{"formula": "ordered Hf0.5Zr0.5O2", "sg": "#7", "case": "uniaxial strain ε = +0.75% along [001]", "xc": "PBEsol", "longest center-to-vertex distance in the Hf coordination polyhedron [angstrom]": 2.232, "mean ε_trans [%]": -0.159}
{"formula": "VHfO4", "sg": "#65", "case": "uniaxial strain ε = -1% along [001]", "xc": "PBE", "longest center-to-vertex distance in the Hf coordination polyhedron [angstrom]": 2.103, "mean ε_trans [%]": 0.376}